Simulation summary

With rVV10, we obtain for SnGe₃S₄ in P3m1 a V/N of 25 Å³ per atom.

Calculations on CaHfSb₂ in R3m (constrained to the CaTiSb₂ lattice) with MS0 yield an average DOS within approximately ±0.2 eV of the Fermi level of 0.263 states/eV per atom and a mean Fermi velocity ⟨vF⟩ of 6.443 10⁵ m/s.